Simulation summary

Compound & Space group & Case & Theory & Remark & Electron affinity (EA) [eV] \\
\hline
Cu2S2Se2Te & Fmm2, No. 42 & 2D slab, thickness 1 layer & PBE+D3(BJ) & doubtful & 5.04 \\